Simulation summary

When a (10-11) slab of LaC8 (P6/mmm) (film 12.7 angstroms in thickness) is calculated with DFT (LDA), the vacuum work function is 2.39 eV.
We ran DFT-PBEsol on a (1 0 0) slab of Ho2SbO2 (I4/mmm) (film 3.8 angstroms in thickness) and found that its mean nearest-neighbour distance is 2.332 Å, its separation of the film's two opposite outermost atomic planes is 3.285 Å and its shortest interatomic distance is 2.117 Å.